Formula	Symmetry	System	Method	Result
Mo3PtGeSi3	No. 99	constrained to the Ru3PtGeSi3 lattice	r2SCAN meta-GGA	mean nearest-neighbour (NN) spacing 2.549 Å; mean distance between the molybdenum site and the 14 closest atoms 2.743 Å
MgAu2Al	No. 123	-	HSE06 hybrid DFT	ΔEf -0.5 eV/atom
Sn4SSe3	No. 166	-2.4% [1-100] uniaxial strain	DFT (PBEsol)	strain energy 2.589 meV atom⁻¹; uniaxial stress σ (positive in tension) -1.328 GPa
K2BaSnI6	R3	+1.6% uniaxial strain along [11-20], other dimensions held	HSE06 hybrid DFT	mean nearest-neighbour (NN) spacing 3.306 Å; shortest bond length from Ba to its first coordination sphere 3.439 Å; first-shell Ba bond distance (max.) 3.486 Å